compound; space group; case; theory; isotropic average of the lattice thermal conductivity κl at 300 K from MLP-based BTE calculations [W m-1 K-1]; BTE-calculated κ_latt in the direction of easiest heat flow at 300 K (ML interatomic potential) [W m-1 K-1]; MLIP-BTE phonon thermal conductivity at 300 K, minimised over all directions [W m-1 K-1]; κL,max/κL,min at 300 K (MLIP, BTE); average lattice thermal conductivity without isotope scattering at 300 K from the Boltzmann transport equation with a machine-learned interatomic potential [W m-1 K-1]; mean ratio of phonon linewidth to phonon frequency at 300 K from the Boltzmann equation with MLIP force constants [%]
monoclinic HfSi₂O₆; C2/c; temperature: 300; Boltzmann equation in PET-MAD, on a structure that the potential relaxed and DFT didn't; 9.02; 12.44; 6.81; 1.83; 9.05; 1.30